We ran DFT-r2SCAN on Ba2Zn3Al5 (space group P-4m2) and found that its B0 is 53 GPa. When Ba2Au4SnBi3 (space group P-4m2) is calculated with r2SCAN+rVV10, the first-neighbor distance r(Au–Bi) is 2.79 angstrom, the first-neighbor distance r(Au–Sn) is 2.85 angstrom and the first-neighbor distance r(Ba–Au) is 3.65 angstrom. We ran r2SCAN+rVV10 on triclinic C9H12CuN4O4 (space group P-1, #2) and found that its mean Cu Bader volume is 11.5 Å^3, its mean C Bader volume is 9.0 Å^3, its mean O Bader volume is 17.3 Å^3, its mean N Bader volume is 13.1 Å^3 and its mean H Bader volume is 4.7 Å^3. We ran DFT-r2SCAN on orthorhombic BiMgTaO5 (space group Pbca, #61) and found that its number of electrons in occupied 2p states per O atom is 5.0 and its band center ε_2p − E_VBM of occupied O states is -2.44 eV. When tetragonal BaCaRh2N2 (space group P-4m2, #115) is calculated with DFT-r2SCAN, the L* value is 71, the CIE a* is 13, the CIE b* is -2 and the C* (CIELAB color) is 14. We ran DFT-r2SCAN on YAuAl (space group P-62m) and found that its plasma frequency is 3.51 eV, its square root of the mean-square Fermi velocity is 4.30 ×10⁵ m/s, its interconnect figure of merit ρλ is 18.9 ×10⁻¹⁶ Ω m², its lowest free-carrier plasma energy is 2.85 eV, its maximum Drude plasma frequency is 4.56 eV and its product of resistivity and electron mean free path along the most favourable axis is 11.4 ×10⁻¹⁶ Ω m². When trigonal PbUNbO6 (space group P-31c, #163) is calculated with r2SCAN+U, the effective mass of electrons is 8.90 m0. When CoNi3Pt (space group P21/m) is calculated with DFT-r2SCAN, the number of electrons in occupied 3d states per Co atom is 7.7, the barycentre of the filled part of the Co 3d band referenced to the Fermi energy is -3.13 eV, the number of electrons in occupied 3d states per Ni atom is 8.8, the barycentre of the filled part of the Ni 3d band referenced to the Fermi energy is -2.26 eV, the number of electrons in occupied 5d states per Pt atom is 9.0 and the barycentre of the filled part of the Pt 5d band referenced to the Fermi energy is -4.19 eV. When tetragonal Ta5W3 (space group P4/mmm, #123) is calculated with DFT-r2SCAN, the N(EF) including spin-orbit coupling is 0.87 per eV per atom and the cohesive energy with SOC is 7.63 eV/atom. We ran DFT-r2SCAN on monoclinic PtAu3In2 (space group C2/m, #12) and found that its cell volume per atom is 19.2 Å3/atom. When HfPdPtZn (space group I-4m2) is calculated with DFT-r2SCAN, the formation energy is -0.85 eV/atom. When tetragonal Fe2AuAl3 (space group P4/mmm, #123) is calculated with DFT-r2SCAN, the average QTAIM charge of Fe is -1.80 e, the average QTAIM charge of Au is -1.49 e and the average QTAIM charge of Al is 1.70 e. We ran DFT-r2SCAN on trigonal Al2TeO6 (space group P321, #150) and found that its ∂Eg/∂p is 41.3 meV/GPa, its computed band-gap deformation potential dE_g/d ln V is -8.67 eV, its computed logarithmic volume derivative of the minimum direct bandgap is -7.93 eV and its bulk modulus −V(∂P/∂V) is 210 GPa. We ran DFT-r2SCAN on hexagonal Cs2Mo3O9(SeO3) (space group P63, #173) and found that its mean Cs Bader volume is 36.1 Å^3, its mean Mo Bader volume is 8.9 Å^3, its mean Se Bader volume is 14.7 Å^3 and its mean O Bader volume is 14.8 Å^3. When orthorhombic NaO3 (space group Imm2, #44) is calculated with DFT-r2SCAN, the ratio of bulk to shear moduli (K/G) is 2.43, the speed of longitudinal sound waves is 4.49 km/s, the transverse sound velocity is 2.31 km/s, the average sound speed v_avg is 2.59 km/s, the Debye temp. is 328 K and the minimum phonon thermal conductivity is 0.92 W/(m·K). We ran r2SCAN+U on Li2CoSnO4 (space group P2/m) and found that its cell volume per atom is 9.9 Å3/atom. When monoclinic Cs2S2O3·H2O (space group C2/m, #12) is calculated with DFT-r2SCAN, the stiffness matrix element C44 is 8.4 GPa, the stiffness matrix element C55 is 6.6 GPa, the stiffness matrix element C66 is 7.6 GPa, the stiffness matrix element C15 is -4.0 GPa, the stiffness matrix element C25 is 3.2 GPa and the stiffness matrix element C35 is -3.8 GPa. We ran r2SCAN+rVV10 on monoclinic GdI2Cl (space group C2/m, #12) and found that its mean atomic spin moment of gadolinium including its induced spin density is 7 μB. When monoclinic K3LaU2Se6 (space group C2/m, #12) is calculated with r2SCAN+rVV10, the formation energy is -1.78 eV/atom. We ran DFT-r2SCAN on CsKAu4P2 (space group I-4m2) and found that its r²SCAN bandgap excluding SOC is 0.98 eV. When Ca3Ga2Si3O12 garnet is calculated with r2SCAN shifted to the HSE06 gap, the lowest photon energy with direct absorption coefficient α_dir ≥ 10 μm⁻¹ is 7.80 eV, the optical absorption coefficient for vertical transitions at a wavelength of 589 nm is 0.00 per μm and the η_max of an ideal 0.5 μm thick solar cell (direct transitions only) is 0.0 %. We ran DFT-r2SCAN on trigonal Na3LaP2 (space group P-3m1, #164) and found that its formation energy is -0.86 eV/atom. When monoclinic K2Rh2NpSe6 (space group C2/m, #12) is calculated with r2SCAN+rVV10, the formation energy relative to the convex hull is 31 meV per atom, the cohesive energy Ec is 4.24 eV/atom, the density is 5.86 g/cc and the SOC-corrected formation energy is -1.092 eV/atom. We ran DFT-r2SCAN on cubic Mo3AuN (space group Pm-3m, #221) and found that its formation energy is -0.10 eV/atom. We ran r2SCAN+U on orthorhombic Rb2KPuO5 (space group Immm, #71) and found that its mean Rb Bader volume is 25.9 Å^3, its mean K Bader volume is 21.4 Å^3, its mean Pu Bader volume is 12.9 Å^3 and its mean O Bader volume is 16.6 Å^3. When monoclinic In7Cr9S24 (space group Cm, #8) is calculated with DFT-r2SCAN, the computed lowest direct bandgap is 0.82 eV. When monoclinic C4H8K2N4NiO10 (space group P21/c, #14) is calculated with r2SCAN+U+rVV10, the conduction-band effective mass at 5° from the c axis is 38 m0. We ran DFT-r2SCAN on monoclinic Ag5AsS5 (space group C2/m, #12) and found that its bare Drude plasma energy is 3.62 eV, its minimum unscreened ħω_p over polarizations is 3.01 eV, its position of the lowest plasmon resonance is 17.00 eV, its αs (opaque sample) is 55 %, its fraction of daylight transmitted by a 10-nm-thick film is 43 % and its hyperbolic bandwidth is 0.00 eV. We ran DFT-HSE06 on Co2Te5 (space group C2/c) and found that its max abs(m) in Co atomic spheres is 1.17 μB and its max abs(m) in Te atomic spheres is 0.16 μB. We ran r2SCAN+rVV10 on monoclinic Tl2Hg3Se4 (space group C2/c, #15) and found that its electron effective mass mn* (density of states) is 0.22 m0, its effective density of states at the conduction band edge at 300 K is 2.6e+18 per cm³, its ΔE to next CB is 0.88 eV, its effective hole mass is 1.0 m0, its hole DOS mass mdh is 3.2 m0 and its NV (300 K) is 1.4e+20 per cm³. When tetragonal BaCa4Au5 (space group P4/mmm, #123) is calculated with DFT-r2SCAN, the number of electrons in occupied 5p states per Ba atom is 6.0, the barycentre of the filled part of the Ba 5p band referenced to the Fermi energy is -14.24 eV, the number of electrons in occupied 5d states per Au atom is 9.8 and the barycentre of the filled part of the Au 5d band referenced to the Fermi energy is -4.70 eV. We ran DFT-r2SCAN on tetragonal K5La4Si4O16F (space group I-4, #82) and found that its ratio of bulk to shear moduli (K/G) is 2.30, its speed of longitudinal sound waves is 5.77 km/s, its transverse sound velocity is 3.03 km/s, its average sound speed v_avg is 3.39 km/s, its Debye temp. is 414 K and its minimum phonon thermal conductivity is 1.1 W/(m·K).